{"formula": "Ir3PtAl4", "sg": "P4/mmm", "case": "neutral Al vacancy (13-fold site), 32-atom cell, from the pure elements", "xc": "optB88-vdW", "remark": "doubtful: it includes the strain energy of another functional's geometry", "formation energy [eV]": 1.84}
{"formula": "Pb5SSe3Te", "sg": "Cm", "case": "neutral Pb-on-Se antisite (site 1 of 3), 30-atom cell, from the pure elements", "xc": "r2SCAN", "remark": "doubtful", "formation energy [eV]": 2.78}
{"formula": "C₅Mo₂Si₂Ta", "sg": "No. 156", "case": "neutral missing carbon atom (v_{C}) (site 2 of 5), pure-element reservoirs, 40-atom supercell", "xc": "r2SCAN", "formation energy [eV]": 0.57}
{"formula": "Al₅As₇Ga₃P", "sg": "No. 6", "case": "neutral interstitial gallium (Gaᵢ), pure-element reservoirs, 32-atom supercell", "xc": "HSE06", "remark": "doubtful: it includes the strain energy of another functional's geometry", "formation energy [eV]": 3.55}
{"formula": "CdZn5S6", "sg": "R3", "case": "neutral S interstitial, 24-atom cell, from the pure elements", "xc": "r2SCAN", "formation energy [eV]": 1.72}
{"formula": "Al₃Ga₂PtSc₃", "sg": "No. 189", "case": "neutral scandium on the gallium site (Sc_{Ga}), pure-element reservoirs, 27-atom supercell", "xc": "PBEsol", "formation energy [eV]": 3.62}
{"formula": "Ta8Al", "sg": "I4/mmm", "case": "neutral Ta vacancy (next to 1 Al and 13 Ta), 27-atom cell, Al-rich", "xc": "HSE06", "remark": "doubtful: it includes the strain energy of another functional's geometry", "formation energy [eV]": 2.93}
{"formula": "AlGaZr₆", "sg": "No. 187", "case": "neutral missing zirconium atom (v_{Zr}) (site 2 of 2), pure-element reservoirs, 24-atom supercell", "xc": "PET-OMat-S (machine-learned potential)", "formation energy [eV]": 1.72}